We ran WC on AgZnPS2O2 (C2) and found that its polycrystalline longitudinal sound velocity is 4.018 km/s, its speed of sound (shear waves, polycrystal) is 1.859 km/s and its elastic Debye temperature θD is 240.4 K.

We ran HSE06 on Ti3MoRu2 (101) (P4/mmm) (11.6 Å thick film) (remark: doubtful: it includes the strain energy of another functional's geometry) and found that its surface formation energy is 2.84 J m⁻².